DFT results

aluminium arsenide (AlAs) [F-43m], lattice Al atom given an initial recoil energy, primary knock-on atom with 4 bonds to As, initial kinetic energy 17.2 eV, directed along [1 1 0.17], 28° from head-on with a bonded neighbor, aimed 0.5 Å wide of the Al atom 4.0 Å ahead, one 144-atom simulation at 0 K
functional: r2SCAN molecular dynamics
potential energy increase ΔU with respect to the ideal lattice after 4.09 fs: 1.23 eV
potential energy increase ΔU with respect to the ideal lattice after 5.14 fs: 2.03 eV
potential energy increase ΔU with respect to the ideal lattice after 7.34 fs: 4.36 eV
potential energy increase ΔU with respect to the ideal lattice after 11.14 fs: 8.06 eV
potential energy increase ΔU with respect to the ideal lattice after 17.21 fs: 5.16 eV
potential energy increase ΔU with respect to the ideal lattice after 24.36 fs: 4.13 eV

Si2N2O, recoiling Si atom, sinoite structure, axes c < b < a, bonded to 3 N and 1 O, 200-atom cell at 0 K, kicked along [0.15 0.22 -1], 48° from pointing at a bonded neighbour, on a line that passes 0.8 Å from the N atom 3.1 Å ahead, one trajectory after a recoil of 61.6 eV
functional: r2SCAN molecular dynamics
potential energy increase ΔU with respect to the ideal lattice after 413.06 fs: 21.95 eV
potential energy increase ΔU with respect to the ideal lattice after 620.26 fs: 13.17 eV

gallium mononitride (GaN) [P63mc], lattice Ga atom given an initial recoil energy, wurtzite (B4), 4-fold coordinated by N, 192-atom box at 0 K, initial momentum tilted about 3° from [0001] and 3° from the bond vector toward a neighbor, with the N atom 1.9 Å ahead lying 0.1 Å off the recoil axis, one simulation with 42.8 eV transferred to the struck atom
functional: r2SCAN molecular dynamics
potential energy increase ΔU with respect to the ideal lattice after 651.46 fs: 14.50 eV

diantimony tritelluride (Sb2Te3), lattice Te atom given an initial recoil energy, tetradymite structure, 6 bonded Sb neighbours, 140-atom simulation cell, 0 K, lattice from r2SCAN+rVV10, PKA velocity along [-0.35 1 -0.65 0.03], misaligned 36° from the nearest bond direction, straight-line closest approach 0.9 Å to the Te atom 4.2 Å downstream, single MD trajectory after a 10.9 eV recoil
functional: r2SCAN molecular dynamics
potential energy increase ΔU with respect to the ideal lattice after 80.47 fs: 5.90 eV
potential energy increase ΔU with respect to the ideal lattice after 115.93 fs: 5.79 eV
potential energy increase ΔU with respect to the ideal lattice after 175.35 fs: 7.58 eV
potential energy increase ΔU with respect to the ideal lattice after 265.35 fs: 7.73 eV
potential energy increase ΔU with respect to the ideal lattice after 392.85 fs: 5.23 eV
potential energy increase ΔU with respect to the ideal lattice after 587.85 fs: 5.02 eV